Relaxed structures from a DFT study of these cases:
- perovskite CaTiO3 with 4 Na for Ca and 4 Ta for Ti in 8 formula units; one quasi-random cell, stress-free
- perovskite NaTaO3; stress-free

They can include metastable forms, forms that only their symmetry keeps from distorting, and reference structures, such as a clean host or a free molecule. Many lattices were held, and may come from another functional. Learned potentials proposed many of the starting structures, and made any amorphous part.

A crystal, started in the perovskite structure (4 Ca, 4 Na, 24 O, 4 Ta and 4 Ti atoms), relaxed in PBEsol with the lattice free:
40
Lattice="7.7043 -0.0691 0.0061 -0.0691 7.7173 0.0025 0.0061 0.0025 7.6797" pbc="T T T"
Na 3.867 -0.033 0.01
O 5.546 1.601 0.021
Ca 0.155 3.651 0.026
Na 3.838 3.66 0.024
O 1.426 5.619 0.008
O 6.042 6.158 0.017
O 6.09 3.807 1.593
O 3.812 5.448 1.574
O 0.008 1.577 1.693
O 2.156 7.688 1.713
Ti 1.85 1.922 1.921
Ta 5.717 5.743 1.939
Ta 1.906 5.759 1.937
Ti 5.676 1.948 1.952
O 1.563 3.826 2.09
O 3.865 2.128 2.192
O -0.044 6.134 2.268
O 5.431 7.643 2.334
Ca 3.656 0.232 3.837
Ca 7.565 0.158 3.827
O 1.735 1.599 3.841
O 6.098 2.095 3.846
Na 3.607 3.864 3.866
Na 7.645 3.894 3.865
O 5.475 5.331 3.854
O 2.267 5.945 3.853
O 5.402 7.662 5.376
O 3.833 2.147 5.488
O 7.641 6.074 5.451
O 1.562 3.823 5.611
Ti 1.895 2.041 5.744
Ta 5.736 1.907 5.789
Ta 5.723 5.739 5.769
Ti 1.937 5.856 5.782
O 7.688 1.503 5.989
O 2.132 7.66 5.978
O 6.097 3.813 6.136
O 3.808 5.474 6.099
O 2.016 2.114 7.677
Ca 0.219 7.706 7.654

A crystal, started in the perovskite structure (4 Ca, 4 Na, 24 O, 4 Ta and 4 Ti atoms), relaxed in r2SCAN+rVV10 with the lattice free:
40
Lattice="7.6929 -0.0693 0.0074 -0.0693 7.7058 0.0034 0.0074 0.0034 7.6691" pbc="T T T"
O 5.513 1.597 0.021
Ca 0.152 3.635 0.026
Na 3.856 3.65 0.025
O 1.422 5.601 0.011
O 6.023 6.151 0.018
O 6.083 3.804 1.589
O 3.804 5.426 1.564
O 0.011 1.582 1.678
O 2.161 7.675 1.703
Ti 1.867 1.925 1.912
Ti 5.673 1.942 1.949
Ta 1.905 5.745 1.934
Ta 5.703 5.728 1.937
O 1.555 3.823 2.112
O 3.862 2.145 2.207
O -0.047 6.124 2.264
O 5.418 7.63 2.33
Ca 3.655 0.229 3.834
Ca 7.564 0.152 3.824
O 1.731 1.597 3.838
O 6.104 2.096 3.845
O 2.269 5.943 3.847
Na 3.577 3.867 3.862
Na 7.629 3.892 3.859
O 5.453 5.314 3.851
O 7.625 6.064 5.443
O 5.389 7.651 5.378
O 3.832 2.167 5.468
O 1.553 3.822 5.582
Ti 1.9 2.042 5.731
Ta 5.726 1.907 5.781
Ta 5.708 5.725 5.763
Ti 1.932 5.84 5.775
O 7.676 1.512 6
O 2.137 7.649 5.978
O 6.089 3.809 6.136
O 3.8 5.453 6.103
Ca 0.214 7.69 7.649
O 2.044 2.135 7.67
Na 3.804 7.654 7.672

A crystal, started in the perovskite structure (4 Ca, 4 Na, 24 O, 4 Ta and 4 Ti atoms), relaxed in LDA with the lattice free:
40
Lattice="7.628 -0.0784 0.0101 -0.0785 7.6326 0.0029 0.0101 0.0029 7.6024" pbc="T T T"
O 5.394 1.575 0.021
O 1.989 2.1 0.007
Ca 0.175 3.585 0.029
Na 3.849 3.587 0.027
O 1.386 5.55 0.008
O 5.981 6.13 0.021
Na 3.756 7.543 0.018
O 6.021 3.757 1.549
O 3.758 5.362 1.532
O 7.564 1.476 1.653
O 2.111 7.608 1.688
Ti 1.979 1.926 1.897
Ti 5.748 1.885 1.905
Ta 1.877 5.682 1.924
Ta 5.651 5.668 1.921
O 1.489 3.778 2.088
O 3.782 2.121 2.201
O -0.059 6.083 2.265
O 5.331 7.556 2.331
Ca 7.481 0.148 3.793
Ca 3.617 0.237 3.807
O 1.677 1.57 3.806
O 6.039 2.085 3.806
Na 3.584 3.831 3.836
Na 7.561 3.847 3.84
O 5.408 5.241 3.82
O 2.27 5.878 3.821
O 5.327 7.574 5.299
O 3.777 2.142 5.4
O 7.568 6.013 5.382
O 1.524 3.79 5.55
Ta 5.67 1.88 5.733
Ti 1.874 2.004 5.661
Ta 5.67 5.671 5.722
Ti 1.917 5.771 5.729
O 2.114 7.587 5.933
O 7.598 1.474 5.963
O 6.047 3.768 6.107
O 3.763 5.396 6.068
Ca 0.261 7.623 7.588
